Formula, Space group, Case, Theory, Remark, Substitution energy [eV]
RuPt2NiAl4, No. 139, "silver replacing nickel (Ag_{Ni}), substitution level 1/4", DFT-LDA, doubtful: it includes the strain energy of another functional's geometry, 1.11
PtMn, No. 123, "chromium replacing platinum (Cr_{Pt}), substitution level 1/16", mBEEF, doubtful: it includes the strain energy of another functional's geometry, 1.71
C11b MoGe2, -, "gold replacing germanium (Au_{Ge}), substitution level 1/18", r²SCAN+rVV10, -, 1.89
cubic BaNbO3, -, "calcium replacing barium (Ca_{Ba}), substitution level 1/8", PET-OMat-S (machine-learned potential), -, 0.62